{"compound": "NaZrRhSn", "space_group": "F-43m", "method": "MACE-MPA-0 (machine-learned potential)", "max. Γ phonon freq. (computed cell) [1/cm]": 278.2}
{"compound": "Pb6S2TeSe3", "space_group": "Cm", "method": "HSE06", "max. Γ phonon freq. (computed cell) [1/cm]": 197.7, "energy relative to the composition-weighted average of Pb3STe2 and Pb3SSe2 in their P-3m1 forms [meV/atom]": 6.379}
{"compound": "Ga2CuLiS4", "space_group": "I-4", "method": "rev-vdW-DF2", "max. Γ phonon freq. (computed cell) [1/cm]": 414.3}
{"compound": "zinc-blende magnesium telluride", "method": "LDA", "max. Γ phonon freq. (computed cell) [1/cm]": 286.6}
{"compound": "Ca2IrAgN", "space_group": "P4/mmm", "method": "MACE-MPA-0 (machine-learned potential)", "max. Γ phonon freq. (computed cell) [1/cm]": 688.1}
{"compound": "Na2H6PtO6", "space_group": "P-3", "method": "MACE-MPA-0+D3(BJ) (machine-learned potential)", "max. Γ phonon freq. (computed cell) [1/cm]": 3258}
{"compound": "RbCsZn2As2", "space_group": "P-3m1", "method": "PBEsol", "max. Γ phonon freq. (computed cell) [1/cm]": 234.4}
{"compound": "NiMg3O4", "space_group": "Pm-3m", "system": "+1.5% uniaxial strain parallel to [110]", "method": "MACE-MPA-0+D3(BJ) (machine-learned potential)", "max. Γ phonon freq. (computed cell) [1/cm]": 532.6, "E_strain [meV/atom]": 1.784, "tension-positive uniaxial stress [GPa]": 4.053}
{"compound": "ordered Cs0.5K0.5AuSe", "space_group": "Amm2", "method": "PET-MAD-S 1.6 (machine-learned potential)", "max. Γ phonon freq. (computed cell) [1/cm]": 227.8}
{"compound": "ordered Mg0.4Cd0.6S", "space_group": "Imm2", "method": "r2SCAN", "max. Γ phonon freq. (computed cell) [1/cm]": 354.6}
{"compound": "CdAg2SiS2Te2", "space_group": "Fmm2", "method": "HSE06", "max. Γ phonon freq. (computed cell) [1/cm]": 469.7}
{"compound": "1T-titanium disulphide", "method": "HSE06+D3(BJ)", "max. Γ phonon freq. (computed cell) [1/cm]": 415.1}
{"compound": "SbP3S2Se4", "space_group": "Cm", "method": "r2SCAN+D3(BJ)", "max. Γ phonon freq. (computed cell) [1/cm]": 484.9}
{"compound": "Na4KRbH6", "space_group": "C2/m", "method": "r2SCAN+D4", "max. Γ phonon freq. (computed cell) [1/cm]": 947.4, "energy relative to the composition-weighted average of KNa2H3 and RbNa2H3 in their Immm forms [meV/atom]": 1.705}
{"compound": "ordered Ba2Sb0.5As0.5", "space_group": "Cmcm", "method": "SevenNet-l3i5 (machine-learned potential)", "max. Γ phonon freq. (computed cell) [1/cm]": 109.6, "energy relative to the composition-weighted average of Ba2As and Ba2Sb in their I4/mmm forms [meV/atom]": 9.579}
{"compound": "SrCu2Ga", "space_group": "C2/m", "method": "r2SCAN", "max. Γ phonon freq. (computed cell) [1/cm]": 228.8}
{"compound": "scheelite lutetium orthoniobate", "method": "PET-OMAD-S (machine-learned potential)", "max. Γ phonon freq. (computed cell) [1/cm]": 756.6}
{"compound": "MoWO6", "space_group": "P4/n", "method": "AM05", "max. Γ phonon freq. (computed cell) [1/cm]": 1040}
{"compound": "ordered Ga0.5Al0.5BSb2", "space_group": "Pmm2", "method": "r2SCAN", "max. Γ phonon freq. (computed cell) [1/cm]": 525.0, "energy relative to the composition-weighted average of GaAl3Sb4 and GaB3Sb4 in their Pmm2 forms [meV/atom]": 108.0}
{"compound": "CaK2IBr3", "space_group": "Cm", "method": "r2SCAN", "max. Γ phonon freq. (computed cell) [1/cm]": 200.0, "energy relative to the composition-weighted average of K2CaBr4 and K2CaI4 in their C2/m forms [meV/atom]": -2.988}
{"compound": "cesium dichloroiodate", "space_group": "R-3m", "method": "PBEsol", "max. Γ phonon freq. (computed cell) [1/cm]": 265.1, "energy relative to the composition-weighted average of CsCl3 and CsI3 in their R-3m forms [meV/atom]": -159.9}
{"compound": "ZnCd5O6", "space_group": "P-4m2", "method": "r2SCAN", "max. Γ phonon freq. (computed cell) [1/cm]": 584.6}
{"compound": "Bi3Zr4AsSe4", "space_group": "Cm", "method": "r2SCAN", "max. Γ phonon freq. (computed cell) [1/cm]": 228.4, "energy relative to the composition-weighted average of ZrAsSe and ZrBiSe in their Immm forms [meV/atom]": 9.099}
{"compound": "PbSrBa2Te3S", "space_group": "Pm", "method": "r2SCAN", "max. Γ phonon freq. (computed cell) [1/cm]": 168.7, "energy relative to the composition-weighted average of Ba2SrPbTe4 and Ba2SrPbS4 in their P2/m forms [meV/atom]": 22.62}
{"compound": "SnO", "space_group": "Pca21", "method": "BEEF-vdW", "max. Γ phonon freq. (computed cell) [1/cm]": 480.8}
{"compound": "Al2SbBi", "space_group": "P-4m2", "method": "r2SCAN", "max. Γ phonon freq. (computed cell) [1/cm]": 330.9}
{"compound": "ordered K0.5Na1.5CuAs", "space_group": "Pm", "method": "r2SCAN", "max. Γ phonon freq. (computed cell) [1/cm]": 291.1, "energy relative to the composition-weighted average of Na2CuAs and K2CuAs in their Cmcm forms [meV/atom]": 24.13}
{"compound": "CoNb5", "space_group": "P2/m", "method": "SevenNet-l3i5 (machine-learned potential)", "max. Γ phonon freq. (computed cell) [1/cm]": 211.8}
{"compound": "boron monophosphide", "space_group": "P63/mmc", "method": "rVV10", "max. Γ phonon freq. (computed cell) [1/cm]": 943.0}
{"compound": "TaNbGeSi3", "space_group": "P4mm", "method": "SevenNet-0 (machine-learned potential)", "max. Γ phonon freq. (computed cell) [1/cm]": 256.1}
{"compound": "Sr2GeSe4", "space_group": "P21/m", "method": "r2SCAN", "max. Γ phonon freq. (computed cell) [1/cm]": 295.9}
{"compound": "AgNi3", "space_group": "C2/m", "method": "EAM (force field)", "max. Γ phonon freq. (computed cell) [1/cm]": 280.4}